First-principles data

crystal, symmetry, system, theory, result
FeCo3Pd2, P3m1, -, EAM (force field), K_0 172 GPa
RuSn2, I4/mcm, "As_Sn center, 25% As", LAK, density of states N(E) averaged over approximately E_F ± 0.4 eV 0.444 states/eV per atom